amorphous Hf2Si2O5N2, reaction Si-O + H2 → Si-H + H-O of one molecule with one Si-O bond, at one 1.61 Å bond picked for a low transition state, with the attacked Si bonded to 3 O and 1 N, and the leaving O to 1 Si and 1 Hf at an angle of 97° to the bond / r2SCAN+rVV10 (remark: a learned potential made the glass; other bonds change too) / ZPE(pre-reaction complex) − ZPE(free molecule) − ZPE(empty glass) 0.21 eV
fluorinated silica glass (SiOF) at 7 at.% F (simulated as Si36F8O68), reaction Si-O + HBr → Si-Br + H-O of one molecule with one Si-O bond, single typical site: bond length 1.62 Å, Si under attack with 4 O neighbors, departing O with 2 Si neighbors and a bond angle of 150° / r2SCAN+rVV10 (remark: the glass is a bond-switching model) / ZPE(pre-reaction complex) − ZPE(free molecule) − ZPE(empty glass) 0.05 eV / ZPE correction to ΔE_rxn (relative to the separated gas molecule and glass) 0.14 eV
amorphous GeSe, reaction Ge-Ge + NH3 → Ge-NH2 + H-Ge of one molecule with one Ge-Ge bond, at one 2.64 Å bond picked as typical, with the attacked Ge bonded to 2 Se and 1 Ge, and the leaving Ge to 2 Se and 2 Ge at angles of 109°, 111° and 131° to the bond / r2SCAN+rVV10 (remark: a learned potential made the glass; includes a lasting rearrangement of the glass) / ZPE(pre-reaction complex) − ZPE(free molecule) − ZPE(empty glass) 0.12 eV
amorphous Si52N56H16 (a model of Si-rich SiN:H at 13 at.% H concentration), reaction Si-Si + HCl → Si-Cl + H-Si of one molecule with one Si-Si bond, representative site, bond length 2.28 Å, first shell of attacked Si: 2 N + 2 Si, first shell of leaving Si: 2 N + 2 Si at 86°, 102°, 119° to the bond / r2SCAN+rVV10 (remark: the glass is a bond-switching model) / ZPE(pre-reaction complex) − ZPE(free molecule) − ZPE(empty glass) 0.07 eV